TlOsCl6 (F-43m) was studied in DFT (r2SCAN), where its magnetization M equals 0.00 μB/atom.

La6Mn4P4O7 (Cm, monoclinic) was studied in DFT (r2SCAN), where its magnetization M equals 0.00 μB/atom.

NiFeS4 (P21/c, monoclinic) was studied in hybrid DFT (HSE06), where its magnetization M equals 0.00 μB/atom.

Within DFT (r2SCAN), Ru2Rh3 (P-3m1, trigonal) is found to have a magnetization M of 0.00 μB/atom.

SrCdO2 (R-3m, rhombohedral) was studied in r2SCANh, where its magnetization M equals 0.00 μB/atom.

Ti2Ge3O10 (Cm) was studied in DFT (PBEsol), where its magnetization M equals 0.00 μB/atom.

Within DFT (r2SCAN), trisodium thioantimonite (R3m, rhombohedral) is found to have a magnetization M of 0.00 μB/atom.

Within DFT (PBE), GeIrI (Pca21, orthorhombic) is found to have a magnetization M of 0.00 μB/atom.